Computed values

According to DFT (LDA), Sc5As4Se (I4/m) has a N(E) within ~0.2 eV of E_F of 0.228 states/eV per atom. At the N12 level, Zr3Pt (Cmcm) shows a N(E) within ~0.2 eV of E_F of 1.058 states/eV per atom. According to WC, LaIn3 (Pm-3m) (remark: doubtful) has a N(E) within ~0.2 eV of E_F of 0.588 states/eV per atom and an average Fermi velocity of 4.716 10⁵ m/s. At the r2SCAN-L level, Au6InSn (Cmmm) (shear strain of +0.75% between the [100] and [010] directions) shows a N(E) within ~0.2 eV of E_F of 0.357 states/eV per atom. At the TM level, TiNbGa2As2 (P4mm) shows a N(E) within ~0.2 eV of E_F of 0.485 states/eV per atom. At the MS2 level, MoNi5Al4 (P4/mmm) (under biaxial strain of +0.5% in the (001) plane) shows a N(E) within ~0.2 eV of E_F of 0.614 states/eV per atom. According to DFT-HSE06, Ti (P6/mmm) (remark: doubtful: the average over energy may be far from the value at the Fermi level itself, and can even change the other way) has a N(E) within ~0.2 eV of E_F of 0.469 states/eV per atom. At the mBEEF level, molybdenum(III) sulfide (Mo2S3) (P21/m) (remark: doubtful: the average over energy may be far from the value at the Fermi level itself, and can even change the other way) shows a N(E) within ~0.2 eV of E_F of 0.397 states/eV per atom. According to DFT-HSE06, CrPt4AuP (P4/mmm) (on the lattice of CrPt4CoP) has a N(E) within ~0.2 eV of E_F of 0.370 states/eV per atom, a spin polarization around the Fermi energy of 62.32 % and a largest single-site spin moment (m_max) of 3.847 μ_B. According to DFT-PBEsol, FeB-type titanium monoboride (+2.4% biaxial (010) strain at constant perpendicular cell length) has a N(E) within ~0.2 eV of E_F of 0.529 states/eV per atom, an E_strain of 19.38 meV per atom and an average in-plane stress (tensile positive) of 11.86 GPa. At the DFT-PBEsol level, KRhF6 (R-3) (under biaxial strain of -1% in the (10-10) plane) shows a N(E) within ~0.2 eV of E_F of 0.824 states/eV per atom, a spin polarization around the Fermi energy of -99.98 %, a largest single-site spin moment (m_max) of 1.160 μ_B, an E_strain of 0.750 meV per atom and an average in-plane stress (tensile positive) of -0.369 GPa. At the DFT-HSE06 level, MgYNi4 (F-43m) shows a N(E) within ~0.2 eV of E_F of 0.361 states/eV per atom. At the DFT-PBEsol level, TiNb3CN3 (P3m1) (+1.6% biaxial (0001) strain at constant perpendicular cell length) shows a N(E) within ~0.2 eV of E_F of 0.445 states/eV per atom, an E_strain of 9.624 meV per atom and an average in-plane stress (tensile positive) of 9.155 GPa. At the SCAN+rVV10 level, Fe5CoPd4 (Cmmm) shows a N(E) within ~0.2 eV of E_F of 0.647 states/eV per atom, a spin polarization around the Fermi energy of -63.43 % and a largest single-site spin moment (m_max) of 3.174 μ_B. According to DFT-HSE06, Pt3Ni2 (P-1) (ferromagnetic) has a N(E) within ~0.2 eV of E_F of 0.341 states/eV per atom, a spin polarization around the Fermi energy of -16.85 % and a largest single-site spin moment (m_max) of 1.333 μ_B. At the vdW-DF3-opt2 level, In3Se (Imm2) (fixed In3Te cell) shows a N(E) within ~0.2 eV of E_F of 0.344 states/eV per atom and an average Fermi velocity of 8.144 10⁵ m/s.